Relaxed structures from a DFT study of a Ge dangling bond (backed by two Ge and one O) near the interface of HfO2 on Ge(001)

They can include metastable forms and reference structures, such as a clean host or a free molecule. Learned potentials proposed many of the starting structures, and made any amorphous part.

A reaction's end (Ge88H5Hf37O87, net moment 1 μB), relaxed in r2SCAN under constraints:
217
Lattice="11.3521 0 0 0 11.3521 0 -0.0988 -0.4446 27.7928" pbc="T T T"
Ge 0.421 2.501 0.487
Ge 8.165 5.511 0.512
Ge 5.899 7.989 0.492
Ge 2.717 0.076 0.592
Ge 8.59 0.219 0.631
Ge 5.137 3.251 0.699
Ge 3.33 5.024 0.708
Ge 10.648 9.201 0.97
Ge 9.842 6.958 1.685
Ge 7.09 9.85 1.724
Ge 4.23 1.384 1.972
Ge 10.088 1.466 2.046
Ge 1.505 4.096 2.005
Ge 4.242 6.931 1.954
Ge 1.381 9.965 2.007
Ge 6.96 4.121 2.07
Ge 11.3 5.578 3.203
Ge 8.502 8.431 3.231
Ge 5.667 11.218 3.243
Ge 2.804 8.425 3.293
Ge 8.53 2.792 3.394
Ge 0.027 -0.023 3.513
Ge 2.813 2.683 3.493
Ge 5.667 5.635 3.481
Ge 7.096 1.276 4.706
Ge 1.365 6.984 4.677
Ge 9.889 9.828 4.746
Ge 4.239 9.852 4.731
Ge 4.243 4.16 4.821
Ge 9.927 4.244 4.785
Ge 7.101 7.088 4.799
Ge 1.416 1.356 4.95
Ge 2.788 5.597 6.148
Ge 11.326 8.402 6.132
Ge 5.696 2.715 6.155
Ge 8.505 5.654 6.204
Ge 5.65 8.463 6.198
Ge 2.858 11.242 6.24
Ge 8.485 11.248 6.167
Ge 11.317 2.81 6.252
Ge 4.294 1.332 7.622
Ge 9.887 1.33 7.6
Ge 1.418 4.22 7.634
Ge 7.09 4.166 7.569
Ge 4.201 7.014 7.572
Ge 9.938 7.035 7.631
Ge 1.391 9.799 7.579
Ge 7.087 9.864 7.618
Ge -0.028 -0.117 8.977
Ge 5.693 -0.086 9.046
Ge 2.857 2.773 9.007
Ge 8.504 2.782 9.017
Ge -0.005 5.616 9.045
Ge 5.63 5.577 8.962
Ge 2.784 8.397 9.019
Ge 8.529 8.475 9.039
Ge 1.403 1.317 10.341
Ge 7.066 7.007 10.342
Ge 7.109 1.357 10.438
Ge 9.963 4.166 10.442
Ge 4.223 9.825 10.385
Ge 4.24 4.204 10.466
Ge 1.36 7.034 10.501
Ge 9.95 9.876 10.512
Ge 2.8 -0.088 11.754
Ge 0.034 2.679 11.824
Ge 5.682 2.755 11.844
Ge 8.527 5.659 11.758
Ge 5.624 8.376 11.763
Ge 8.575 0.024 11.895
Ge 2.737 5.568 11.888
Ge -0.002 8.46 11.995
Ge 7.047 9.903 13.071
Ge 4.157 1.355 13.174
Ge 7.286 4.082 13.152
Ge 4.19 6.971 13.239
Ge 1.322 4.139 13.315
Ge 1.484 9.928 13.345
Ge 10.045 1.343 13.424
Ge 9.892 6.988 13.361
Ge 5.888 5.629 14.301
Ge 5.508 -0.184 14.441
Ge 8.183 8.349 14.534
Ge 9.127 3.283 14.621
Ge 10.814 5.088 14.553
Ge 3.187 8.734 14.625
Ge 2.621 2.541 14.678
O 6.752 7.214 14.7
Ge 0.265 0.082 14.903
O 4.391 9.988 15.243
O 1.477 1.342 15.529
H 6.32 0.481 15.568
O 5.832 5.189 16.018
H 11.265 5.342 15.979
O 3.539 2.841 16.117
O 2.577 8.458 16.222
O 7.984 8.802 16.243
O 8.728 2.994 16.331
O 2.994 5.627 16.342
O 10.874 10.792 16.331
O 8.452 5.922 16.66
Hf 6.56 7.104 16.851
O 0 7.912 17.014
O 4.932 8.04 17.208
O 4.307 0.531 17.329
Hf 1.83 6.9 17.416
O 8.063 0.491 17.47
O 5.772 3.014 17.49
Hf 7.485 4.169 17.464
Hf 3.977 4.396 17.533
O 2.065 10.644 17.528
Hf 4.001 9.793 17.562
Hf 2.412 1.309 17.702
Hf 6.188 1.09 17.948
O 0.254 5.645 17.899
Hf 0.235 9.711 18.026
O 2.184 3.329 18.095
Hf 8.154 9.818 18.129
Hf 9.819 6.718 18.177
O 6.09 10.265 18.172
O 5.832 5.606 18.361
Hf 9.71 1.555 18.482
O 7.595 7.699 18.511
O 0.481 1.198 18.561
O 9.843 8.621 18.834
O 9.843 10.9 18.829
O 10.452 3.478 18.937
O 2.801 5.674 18.879
O 1.874 8.328 18.883
O 8.018 2.705 18.966
O 8.321 5.243 18.958
Hf 0.891 4.278 19.275
O 3.945 9.89 19.579
O 2.866 1.121 19.741
O 4.237 3.748 19.842
O 5.742 0.959 19.851
Hf 6.783 6.433 19.921
O 10.25 6.124 20.148
O 0.57 10.202 20.051
O 7.738 10.174 20.105
Hf 9.076 4.009 20.451
O 5.951 8.153 20.498
Hf 0.964 0.86 20.627
O 10.05 1.42 20.58
Hf 5.743 10.232 20.577
Hf 2.411 9.092 20.742
O 1.241 2.873 20.812
Hf 3.405 5.421 20.834
Hf 4.415 2.077 20.874
Hf 9.577 10.352 20.92
O 1.258 5.443 20.998
O 7.863 5.433 21.32
O 3.339 7.349 21.323
O 5.371 5.772 21.454
O 9.501 8.529 21.831
O 10.462 3.966 21.912
Hf 10.986 6.727 21.919
O 8.068 3.006 22.038
O 4.166 9.54 22.04
O 2.015 10.846 21.98
O 0.879 8.331 22.126
O 5.438 0.31 22.216
O 10.906 -0.102 22.303
O 8.372 0.113 22.319
Hf 5.159 7.753 22.386
O 3.225 1.741 22.471
O 5.347 3.149 22.465
O 3.061 4.379 22.523
Hf 1.03 3.886 22.61
Hf 9.666 1.824 22.725
Hf 6.779 4.494 22.73
O 6.744 9.224 22.697
Hf 3.657 -0.128 23.285
O 0.34 2.066 23.398
O 9.558 6.433 23.354
O 6.767 6.69 23.359
Hf 0.613 9.92 23.412
O 0.693 5.728 23.508
Hf 8.377 8.202 23.605
Hf 6.85 -0.17 23.715
Hf 3.893 3.183 23.966
O 4.608 7.487 24.32
O 10.267 9.132 24.284
O 2.435 9.862 24.311
O 9.534 3.375 24.422
O 9.163 0.939 24.579
O 5.012 10.414 24.618
O 6.608 1.658 24.675
O 1.901 3.682 24.651
O 7.365 4.529 24.698
O 4.86 4.73 24.81
O 3.121 1.382 24.911
O 7.936 9.856 24.9
Hf 9.368 5.353 25.046
O 0.258 -0.113 25.092
Hf 1.148 1.724 25.237
Hf 6.085 6.303 25.282
Hf 1.514 5.684 25.418
O 8.14 6.98 25.445
Hf 3.763 8.924 25.54
Hf 8.151 2.453 25.59
Hf 9.702 10.605 25.556
O 2.262 7.495 25.73
O 11.031 5.809 26.094
H 11.027 7.566 26.385
H 1.083 8.169 26.421
O 11.248 2.525 26.65
O 5.275 7.838 26.638
O 0.11 8.414 26.635
O 8.615 4.137 26.913
O 2.554 4.896 26.949
O 8.345 0.781 26.969
H 5.513 2.42 27.076
O 3.38 9.954 27.228
O 1.561 0.875 27.579
O 6.697 6.063 27.607
O 9.685 9.985 27.571

A reaction's end (Ge88H5Hf37O87, net moment 1 μB), relaxed in r2SCAN:
217
Lattice="11.3521 0 0 0 11.3521 0 -0.0988 -0.4446 27.7928" pbc="T T T"
Ge 0.459 2.53 0.492
Ge 8.2 5.572 0.498
Ge 5.924 8.01 0.492
Ge 11.011 9.091 0.503
Ge 2.754 0.103 0.625
Ge 8.645 0.213 0.662
Ge 5.208 3.297 0.68
Ge 3.395 5.042 0.683
Ge 9.888 7.093 1.594
Ge 7.098 9.888 1.721
Ge 4.252 6.968 1.944
Ge 4.286 1.439 1.956
Ge 10.111 1.526 2.05
Ge 1.556 4.141 1.979
Ge 1.357 10.035 2.039
Ge 7.007 4.178 2.071
Ge 11.323 5.645 3.126
Ge 8.542 8.484 3.196
Ge 5.69 11.259 3.24
Ge 2.794 8.461 3.284
Ge 8.554 2.839 3.405
Ge 0.007 0.025 3.53
Ge 2.839 2.716 3.475
Ge 5.683 5.673 3.474
Ge 7.121 1.311 4.71
Ge 1.376 7.003 4.667
Ge 4.252 9.888 4.708
Ge 4.263 4.187 4.818
Ge 9.977 4.309 4.753
Ge 7.145 7.124 4.763
Ge 9.897 9.853 4.759
Ge 1.441 1.387 4.938
Ge 2.796 5.615 6.142
Ge -0.015 8.414 6.128
Ge 2.866 -0.094 6.229
Ge 8.492 -0.079 6.176
Ge 5.71 2.738 6.155
Ge -0.021 2.836 6.229
Ge 8.525 5.677 6.179
Ge 5.67 8.486 6.163
Ge 4.3 1.349 7.618
Ge 9.909 1.355 7.596
Ge 1.427 4.233 7.632
Ge 7.108 4.191 7.562
Ge 4.224 7.032 7.554
Ge 9.939 7.052 7.63
Ge 1.401 9.816 7.574
Ge 7.09 9.878 7.615
Ge -0.032 -0.119 8.971
Ge 5.692 -0.076 9.042
Ge 2.856 2.779 9.007
Ge 8.509 2.79 9.009
Ge -0.006 5.623 9.041
Ge 5.628 5.578 8.955
Ge 2.79 8.402 9.004
Ge 8.522 8.477 9.042
Ge 1.398 1.317 10.338
Ge 7.063 7 10.349
Ge 7.114 1.364 10.437
Ge 9.962 4.171 10.446
Ge 4.223 9.828 10.38
Ge 4.245 4.206 10.471
Ge 1.364 7.039 10.494
Ge 9.952 9.879 10.516
Ge 2.791 -0.094 11.749
Ge 0.024 2.674 11.825
Ge 8.519 5.646 11.776
Ge 5.613 8.369 11.762
Ge 8.562 0.015 11.894
Ge 5.683 2.749 11.852
Ge 2.724 5.559 11.882
Ge -0.014 8.445 11.992
Ge 7.036 9.892 13.077
Ge 4.153 1.341 13.176
Ge 7.287 4.062 13.185
Ge 4.175 6.96 13.237
Ge 1.315 4.133 13.318
Ge 1.477 9.913 13.335
Ge 10.031 1.335 13.425
Ge 9.891 6.977 13.376
Ge 5.868 5.612 14.308
Ge 5.484 -0.212 14.447
Ge 8.165 8.331 14.54
Ge 10.81 5.075 14.563
Ge 3.164 8.713 14.631
Ge 2.611 2.524 14.672
Ge 9.134 3.26 14.668
O 6.731 7.199 14.718
Ge 0.253 0.063 14.884
O 4.374 9.959 15.263
O 1.467 1.32 15.529
H 6.294 0.456 15.577
O 5.801 5.179 16.033
H 11.267 5.344 15.983
O 3.507 2.822 16.133
O 2.547 8.443 16.235
O 7.963 8.78 16.257
O 10.864 10.771 16.316
O 8.768 2.964 16.402
O 2.96 5.616 16.359
O 8.423 5.899 16.681
Hf 6.535 7.088 16.86
O -0.041 7.902 17.036
O 4.903 8.013 17.238
O 4.276 0.503 17.32
Hf 1.798 6.888 17.431
O 8.023 0.48 17.462
O 5.761 2.996 17.494
Hf 7.474 4.154 17.477
Hf 3.954 4.388 17.538
O 2.037 10.632 17.546
Hf 3.965 9.768 17.569
Hf 2.385 1.304 17.667
Hf 6.148 1.064 17.929
O 0.219 5.646 17.941
Hf 0.205 9.706 18.017
O 2.161 3.32 18.104
Hf 8.127 9.805 18.126
Hf 9.785 6.718 18.209
O 6.065 10.24 18.19
Hf 9.681 1.56 18.445
O 5.808 5.586 18.379
O 0.46 1.198 18.544
O 7.582 7.678 18.525
O 9.823 10.899 18.78
O 2.771 5.667 18.894
O 1.851 8.321 18.897
O 9.821 8.621 18.88
O 8.005 2.692 19
O 10.429 3.464 18.967
O 8.295 5.228 18.979
Hf 0.869 4.262 19.284
O 3.925 9.879 19.593
O 2.845 1.111 19.723
O 5.723 0.945 19.84
O 4.212 3.749 19.84
Hf 6.757 6.412 19.933
O 0.517 10.193 20.063
O 7.735 10.167 20.106
O 10.203 6.121 20.188
Hf 9.032 3.985 20.468
O 5.934 8.141 20.504
Hf 0.952 0.851 20.598
O 10.054 1.358 20.567
Hf 5.739 10.219 20.573
Hf 2.394 9.083 20.749
Hf 4.391 2.067 20.843
O 1.236 2.856 20.819
Hf 3.38 5.418 20.844
Hf 9.593 10.354 20.884
O 1.223 5.428 21.018
O 7.819 5.401 21.342
O 3.318 7.345 21.333
O 5.34 5.769 21.478
O 10.44 3.865 21.913
Hf 10.97 6.736 21.93
O 9.516 8.547 21.856
O 1.993 10.839 21.98
O 8.044 2.988 22.075
O 4.15 9.533 22.056
O 5.417 0.311 22.211
O 0.878 8.323 22.16
O 10.882 -0.123 22.334
O 8.36 0.122 22.297
O 5.33 3.126 22.431
Hf 5.149 7.75 22.392
O 3.205 1.74 22.455
O 3.031 4.374 22.533
Hf 1.008 3.849 22.615
Hf 9.676 1.821 22.709
O 6.728 9.24 22.691
Hf 6.742 4.483 22.77
Hf 3.631 -0.121 23.258
O 9.541 6.442 23.35
O 0.346 2.03 23.425
O 6.771 6.707 23.363
Hf 0.582 9.908 23.432
O 0.626 5.672 23.532
Hf 8.374 8.218 23.604
Hf 6.869 -0.123 23.672
Hf 3.902 3.171 23.937
O 4.614 7.507 24.337
O 10.251 9.132 24.346
O 2.426 9.868 24.338
O 9.568 3.394 24.442
O 9.15 0.956 24.56
O 5.013 10.448 24.625
O 6.621 1.69 24.67
O 1.9 3.654 24.663
O 7.406 4.541 24.725
O 4.936 4.732 24.676
O 3.133 1.37 24.897
O 7.902 9.882 24.889
Hf 9.404 5.376 25.059
O 0.241 -0.143 25.164
Hf 1.16 1.692 25.258
Hf 6.114 6.319 25.286
Hf 1.472 5.583 25.423
O 8.145 6.997 25.448
Hf 3.876 9.019 25.518
Hf 8.171 2.495 25.586
O 2.3 7.45 25.643
Hf 9.634 10.644 25.576
H 1.555 7.92 26.113
O 11.058 5.728 26.163
O -0.066 2.543 26.649
O 5.308 7.887 26.634
H 0.798 9.618 26.593
O 0.428 8.725 26.716
O 8.638 4.146 26.926
O 2.664 4.937 26.903
O 8.42 0.732 26.953
H 5.576 2.469 27.052
O 3.323 9.947 27.215
O 1.569 0.866 27.578
O 6.691 6.071 27.58
O 9.734 9.942 27.622

A reaction's end (Ge88H5Hf37O87, net moment 1 μB), relaxed in r2SCAN under constraints:
217
Lattice="11.3521 0 0 0 11.3521 0 -0.0988 -0.4446 27.7928" pbc="T T T"
Ge 10.97 8.738 0.338
Ge 0.414 2.365 0.481
Ge 5.842 7.912 0.544
Ge 3.293 4.978 0.646
Ge 8.123 5.453 0.552
Ge 8.631 -0.002 0.664
Ge 5.086 3.182 0.683
Ge 2.667 11.288 0.732
Ge 9.762 6.964 1.722
Ge 7.011 9.788 1.756
Ge 1.459 4.044 1.947
Ge 4.181 1.343 1.994
Ge 10.047 1.379 2.03
Ge 4.176 6.85 1.975
Ge 1.227 9.781 1.979
Ge 6.9 4.045 2.073
Ge 11.254 5.544 3.169
Ge 2.726 8.349 3.299
Ge 8.436 8.396 3.263
Ge 5.618 11.184 3.266
Ge 8.479 2.708 3.377
Ge 2.766 2.664 3.485
Ge 5.621 5.568 3.491
Ge 11.323 11.235 3.486
Ge 7.057 1.223 4.727
Ge 9.887 4.188 4.745
Ge 1.321 6.908 4.691
Ge 4.18 9.799 4.72
Ge 4.196 4.109 4.84
Ge 7.05 7.036 4.805
Ge 9.844 9.775 4.764
Ge 1.374 1.29 4.91
Ge 11.295 8.352 6.135
Ge 5.661 2.676 6.166
Ge 11.284 2.76 6.22
Ge 2.749 5.546 6.169
Ge 8.483 5.609 6.188
Ge 5.603 8.428 6.197
Ge 2.825 11.208 6.231
Ge 8.449 11.202 6.184
Ge 4.261 1.296 7.632
Ge 9.854 1.302 7.591
Ge 7.059 4.139 7.566
Ge 1.374 4.17 7.64
Ge 4.164 6.979 7.574
Ge 9.904 6.997 7.635
Ge 1.359 9.769 7.572
Ge 7.046 9.827 7.632
Ge 11.299 -0.137 8.966
Ge 2.831 2.747 9.017
Ge 8.479 2.759 9.008
Ge 5.608 5.559 8.964
Ge 2.759 8.375 9.013
Ge 8.503 8.444 9.049
Ge 5.671 -0.104 9.066
Ge 11.318 5.589 9.057
Ge 1.371 1.295 10.34
Ge 9.924 4.141 10.446
Ge 7.041 6.984 10.357
Ge 4.196 9.797 10.385
Ge 7.102 1.35 10.457
Ge 4.225 4.188 10.472
Ge 1.343 7.025 10.506
Ge 9.936 9.866 10.514
Ge 2.769 -0.112 11.74
Ge 0.01 2.674 11.819
Ge 8.491 5.627 11.775
Ge 5.615 8.375 11.773
Ge 8.588 0.027 11.916
Ge 5.673 2.751 11.862
Ge 2.728 5.568 11.891
Ge -0.01 8.468 12.008
Ge 4.127 1.329 13.134
Ge 7.046 9.912 13.08
Ge 7.252 4.084 13.216
Ge 4.171 6.987 13.248
Ge 1.306 4.131 13.293
Ge 9.878 6.978 13.337
Ge 1.463 9.964 13.385
Ge 10.059 1.365 13.467
Ge 5.861 5.67 14.338
Ge 5.513 -0.148 14.433
Ge 10.822 5.103 14.545
Ge 8.197 8.352 14.525
Ge 2.672 2.587 14.631
Ge 3.201 8.78 14.617
Ge 9.134 3.304 14.663
O 6.749 7.251 14.741
Ge 0.329 0.182 14.992
O 4.43 10.008 15.261
H 6.307 0.583 15.53
O 1.585 1.418 15.608
O 3.848 3.166 15.741
H 11.28 5.391 15.963
O 5.82 5.281 16.067
O 3.015 5.74 16.245
O 2.614 8.515 16.219
O 8.105 8.802 16.246
O 8.81 3.031 16.393
O 10.915 10.939 16.447
O 8.462 5.952 16.693
Hf 6.609 7.151 16.897
O 0.033 8.008 17.078
Hf 4.072 4.47 17.341
O 4.931 8.013 17.305
O 4.308 0.643 17.376
Hf 1.895 6.961 17.402
O 8.14 0.575 17.489
O 5.855 3.049 17.467
Hf 7.556 4.216 17.528
O 2.122 10.644 17.524
Hf 4.089 9.811 17.558
O 6.16 10.329 17.841
Hf 2.413 1.258 17.881
O 2.32 3.312 17.872
O 0.319 5.705 17.857
Hf 6.216 1.128 17.954
Hf 0.303 9.793 18.084
Hf 8.196 9.92 18.069
Hf 9.876 6.826 18.178
O 5.944 5.637 18.408
Hf 9.739 1.645 18.507
O 7.667 7.756 18.535
O 0.492 1.265 18.662
O 2.901 5.652 18.77
O 10.521 3.583 18.884
O 1.979 8.351 18.897
O 9.875 8.769 18.896
O 8.062 2.755 19.021
O 8.421 5.278 19.015
O 9.846 11.039 19.038
Hf 1.034 4.27 19.113
O 4.075 9.918 19.609
O 5.773 0.905 19.87
O 2.871 1.112 19.861
O 4.281 3.714 19.85
Hf 6.888 6.481 19.968
O 7.654 10.147 20.024
O 0.805 10.306 20.01
O 10.327 6.353 20.071
Hf 9.206 4.032 20.484
O 5.995 8.167 20.593
O 10.08 1.801 20.682
O 1.283 2.956 20.72
Hf 3.477 5.437 20.743
Hf 2.45 9.141 20.742
Hf 0.889 0.934 20.778
O 1.371 5.462 20.845
Hf 5.759 10.248 20.757
Hf 4.462 2.074 20.887
Hf 9.455 10.136 20.925
O 3.374 7.359 21.305
O 7.942 5.446 21.365
O 5.428 5.773 21.448
O 9.333 8.34 21.813
O 10.548 4.499 21.917
Hf 10.914 6.715 21.927
O 10.82 -0.19 22.14
O 8.178 3.041 22.107
O 0.825 8.399 22.066
O 4.137 9.549 22.119
O 1.98 10.912 22.104
O 8.3 0.024 22.239
O 5.456 0.311 22.329
Hf 5.125 7.716 22.421
O 3.254 1.769 22.481
O 5.396 3.136 22.499
Hf 1.077 4.025 22.465
O 3.131 4.43 22.478
Hf 9.581 1.67 22.727
Hf 6.815 4.501 22.734
O 6.707 9.218 22.793
O 0.317 2.125 23.078
Hf 3.644 -0.085 23.348
O 6.723 6.649 23.425
Hf 0.618 9.919 23.421
O 0.862 5.896 23.451
O 9.581 6.414 23.493
Hf 8.335 8.121 23.697
Hf 6.912 -0.21 23.839
Hf 3.878 3.217 23.933
O 10.185 9.135 24.154
O 4.55 7.473 24.377
O 2.439 9.879 24.38
O 8.909 0.737 24.528
O 9.572 3.188 24.498
O 1.822 3.742 24.536
O 7.377 4.437 24.696
O 5.016 10.442 24.719
O 0.075 0.11 24.817
O 6.523 1.613 24.802
O 4.847 4.706 24.85
O 2.994 1.427 24.897
Hf 1.024 1.853 25.035
O 7.918 9.729 25.023
Hf 9.325 5.26 25.106
Hf 6.04 6.255 25.345
Hf 1.464 5.692 25.377
O 8.099 6.877 25.524
Hf 8.131 2.339 25.641
Hf 3.847 9.002 25.58
Hf 9.742 10.471 25.615
O 2.134 7.596 25.796
H 1.373 8.229 25.941
O 11.037 5.642 26.08
O 0.321 9.421 26.174
H 0.922 10.107 26.499
O -0.035 2.461 26.647
O 5.24 7.794 26.683
O 2.631 4.956 26.86
O 8.491 0.583 26.984
O 8.57 4.045 26.958
H 5.486 2.33 27.075
O 3.375 9.909 27.298
O 6.632 5.987 27.639
O 9.607 9.643 27.645
O 1.423 0.61 27.669

A reaction's end (Ge88H5Hf37O87, net moment 1 μB), relaxed in r2SCAN:
217
Lattice="11.3521 0 0 0 11.3521 0 -0.0988 -0.4446 27.7928" pbc="T T T"
H 8.269 8.293 0.332
Ge 10.944 9.183 0.439
Ge 0.399 2.494 0.484
Ge 8.038 5.498 0.495
Ge 5.846 7.971 0.499
Ge 2.68 0.079 0.623
Ge 8.493 0.266 0.744
Ge 5.101 3.293 0.697
Ge 3.273 5.031 0.656
Ge 9.344 7.465 1.205
Ge 6.932 9.926 1.747
Ge 4.161 6.937 1.944
Ge 4.173 1.446 1.967
Ge 1.422 4.168 1.983
Ge 1.318 9.985 2.019
Ge 10.042 1.521 2.072
Ge 6.916 4.123 2.113
Ge 11.165 5.767 3.018
Ge 8.395 8.553 3.224
Ge 5.59 -0.032 3.271
Ge 2.737 8.426 3.308
Ge 8.521 2.849 3.443
Ge 11.313 0.003 3.501
Ge 2.755 2.75 3.458
Ge 5.612 5.667 3.474
Ge 1.304 6.93 4.64
Ge 7.069 1.328 4.72
Ge 9.98 4.35 4.717
Ge 9.857 9.844 4.744
Ge 4.192 9.894 4.709
Ge 4.205 4.184 4.815
Ge 7.085 7.113 4.764
Ge 1.392 1.381 4.909
Ge 11.322 8.403 6.104
Ge 2.833 -0.077 6.232
Ge 8.464 -0.072 6.163
Ge 5.675 2.761 6.163
Ge 11.296 2.849 6.211
Ge 2.771 5.626 6.15
Ge 8.513 5.683 6.173
Ge 5.633 8.503 6.167
Ge 7.081 4.218 7.55
Ge 4.2 7.038 7.543
Ge 1.366 9.826 7.549
Ge 4.276 1.366 7.611
Ge 9.878 1.373 7.567
Ge 1.397 4.242 7.615
Ge 9.922 7.072 7.614
Ge 7.072 9.894 7.6
Ge 11.311 -0.084 8.955
Ge 5.692 -0.049 9.04
Ge 2.842 2.805 9.004
Ge 8.498 2.818 8.997
Ge -0.02 5.646 9.044
Ge 5.634 5.622 8.961
Ge 2.78 8.421 8.989
Ge 8.521 8.51 9.035
Ge 1.389 1.342 10.315
Ge 7.075 7.039 10.338
Ge 4.233 9.833 10.344
Ge 7.128 1.389 10.426
Ge 4.239 4.236 10.444
Ge 9.95 4.19 10.434
Ge 1.371 7.063 10.485
Ge 9.957 9.909 10.498
Ge 2.801 -0.085 11.703
Ge 0.036 2.706 11.821
Ge 5.681 2.78 11.825
Ge 8.518 5.685 11.775
Ge 5.642 8.413 11.765
Ge 8.604 0.057 11.908
Ge 2.751 5.601 11.891
Ge 0.013 8.495 11.996
Ge 4.151 1.349 13.096
Ge 7.061 9.945 13.072
Ge 7.254 4.112 13.152
Ge 4.212 7.01 13.232
Ge 1.333 4.161 13.296
Ge 1.503 9.985 13.33
Ge 10.076 1.379 13.448
Ge 9.911 7.018 13.355
Ge 5.529 -0.117 14.427
Ge 5.886 5.672 14.352
Ge 10.823 5.105 14.545
Ge 8.204 8.389 14.539
Ge 2.697 2.583 14.618
Ge 9.106 3.321 14.607
Ge 3.219 8.783 14.605
O 6.814 7.218 14.737
Ge 0.379 0.168 14.952
O 4.448 10.022 15.236
H 6.305 0.616 15.53
O 1.612 1.408 15.57
O 3.927 3.058 15.714
H 11.282 5.321 15.975
O 5.887 5.26 16.073
O 3.105 5.587 16.147
O 2.678 8.414 16.196
O 8.043 8.816 16.249
O 8.697 3.042 16.292
O 11.059 10.752 16.357
O 8.538 5.931 16.717
Hf 6.705 7.131 16.913
O 0.206 7.737 16.89
Hf 4.163 4.353 17.326
Hf 2.014 6.751 17.334
O 5.016 7.985 17.276
O 4.395 0.673 17.431
O 2.258 10.61 17.383
O 5.904 3.023 17.459
Hf 4.215 9.792 17.52
O 8.274 0.511 17.551
Hf 7.607 4.199 17.565
O 2.379 3.228 17.842
O 6.216 10.348 17.797
Hf 2.486 1.189 17.872
O 0.401 5.55 17.923
Hf 0.56 9.52 17.867
Hf 6.32 1.124 18.027
Hf 9.996 6.772 18.107
Hf 8.272 9.875 18.148
O 6.061 5.594 18.423
O 9.994 8.825 18.373
O 0.481 1.244 18.625
O 7.737 7.742 18.584
Hf 9.742 1.519 18.692
O 3.072 5.579 18.704
O 2.067 8.219 18.783
O 10.467 3.485 18.935
O 7.997 2.67 19.023
Hf 1.016 4.036 19.12
O 8.541 5.236 19.069
O 9.759 11.018 19.446
O 4.087 9.847 19.567
O 2.868 1.035 19.848
O 4.311 3.602 19.835
O 0.933 10.201 19.797
O 5.782 0.838 19.914
Hf 6.961 6.454 19.998
O 10.421 6.692 20.03
O 7.572 10.074 20.075
Hf 9.132 3.901 20.551
O 5.987 8.096 20.623
Hf 0.857 0.751 20.683
O 1.421 5.266 20.736
Hf 3.497 5.331 20.696
Hf 2.458 9.031 20.662
O 9.995 1.833 20.822
O 1.203 2.768 20.794
Hf 5.688 10.175 20.787
Hf 4.451 1.995 20.925
Hf 9.197 10.232 21.241
O 3.36 7.253 21.264
O 7.945 5.393 21.413
O 5.432 5.697 21.457
O 10.552 4.533 21.809
Hf 10.85 6.712 21.932
O 9.267 8.343 21.892
O 0.838 8.325 21.994
O 1.982 10.822 22.003
O 10.837 -0.204 22.144
O 4.104 9.458 22.094
O 8.12 3.019 22.19
O 5.406 0.232 22.365
O 3.099 4.318 22.437
Hf 5.075 7.629 22.422
O 8.235 0.102 22.503
O 3.217 1.686 22.496
O 5.375 3.066 22.512
Hf 1.061 3.955 22.479
Hf 6.754 4.473 22.782
O 6.697 9.181 22.829
Hf 9.553 1.741 22.908
O 0.233 2.128 23.285
Hf 0.635 9.85 23.31
Hf 3.591 -0.159 23.354
O 0.855 5.835 23.405
O 6.687 6.631 23.441
O 9.537 6.387 23.518
Hf 8.28 8.058 23.77
Hf 3.833 3.147 23.944
Hf 6.731 -0.312 23.984
O 10.264 9.073 24.152
O 2.392 9.778 24.304
O 4.469 7.399 24.363
O 9.465 3.258 24.491
O 1.838 3.675 24.562
O 4.928 10.36 24.734
O 9.134 0.798 24.816
O 6.545 1.557 24.792
O 7.287 4.458 24.756
O 4.792 4.674 24.796
O 0.253 -0.105 24.92
O 3.019 1.348 24.916
Hf 1.046 1.762 25.148
Hf 9.295 5.245 25.149
O 7.97 9.739 25.061
Hf 1.457 5.701 25.368
Hf 5.971 6.21 25.358
O 8.045 6.877 25.552
Hf 3.637 8.841 25.611
Hf 9.855 10.389 25.581
Hf 8.072 2.344 25.734
O 2.035 7.563 25.826
O 11.023 5.624 26.071
H 0.85 8.296 26.233
O 0.006 8.839 26.543
O 11.207 2.473 26.635
O 5.218 7.83 26.645
O 2.625 4.931 26.849
O 8.564 4.085 26.96
H 5.481 2.467 27.077
O 8.015 0.979 27.279
O 3.332 9.93 27.27
O 1.478 0.813 27.595
O 6.462 5.914 27.587
O 9.68 10.129 27.682
